Computed values

Within HSE06 ΔSCF on r2SCAN+rVV10 geometries, a surface Zn atom (bonded to 4 O; 1.3 Å below the adsorbate-free surface's top heavy atom; one of 3 alike) beside reacted AlMe3 (split into C2H6Al (on O) and CH3 (on Zn)) on hydroxylated wurtzite ZnO(0001), with 5.6 bridging OH per nm² (coverage 0.92 per nm²) (remark: its lab check passed, but had no case like this; the slab has an unscreened polarization field; the slab's own field lowers the top's lines by roughly 0.2 eV against the substrate's; other products may be lower) is found to have a XPS chemical shift of Zn 2p3/2 from the substrate component of 0.37 eV.